DFT-r2SCAN run on TaCuAl in Imma finished: density = 10.50 g/cm³, mean distance to the nearest neighbour = 2.601 Å, lattice constant a = 4.914 Å, lattice constant b = 5.047 Å, lattice constant c = 6.926 Å, mean distance from the Ta site to its 16 nearest neighbours = 2.936 Å
PET-OMAD-S (machine-learned potential) run on rhombohedral ordered Mg0.2Zn0.8S0.2Se0.8 in R3m finished: lowest optical phonon at the zone centre (negative if imaginary) = 33.24 cm⁻¹
DFT-HSE06 run on cubic ordered RbCl0.25Br0.75 in Pm-3m, +2.4% strain along [110], no Poisson relaxation finished: mean distance to the nearest neighbour = 3.452 Å, shortest distance from Cl to its first shell of neighbours = 3.452 Å, longest distance from Cl to its first shell of neighbours = 3.494 Å
rMS-RPBEl run on trigonal InAl2NAs2 in P3m1 finished: calculated band gap = 0.00 eV